transition-state theory on HSE06-D3(BJ)//r²SCAN+rVV10 run on OH-terminated amorphous SiO2 (4.1 OH nm⁻²), reaction [C2H3O2]* + HfCpCl3 → Cl* + [C2H3O2]Hf(C5H5)Cl2 (HfCpCl3 = trichloro(cyclopentadienyl)hafnium) at a full inhibitor layer of acetic acid (bound by AcOH + OH* → C2H3O2* + H2O; 3.4 per nm²), 1.45 nm² supercell, gas pressure 10 Pa (remark: not checked against measurements; an unconfirmed saddle; one patch of a glass that a learned potential made; the slab has a lower form; with estimated vibrations) finished: log10 of the net rate per site in s⁻¹, ignoring competing reactions (150 °C) = -5.9, log10 of the net rate per site in s⁻¹, ignoring competing reactions (250 °C) = -5.3, log10 of the net rate per site in s⁻¹, ignoring competing reactions (350 °C) = -4.8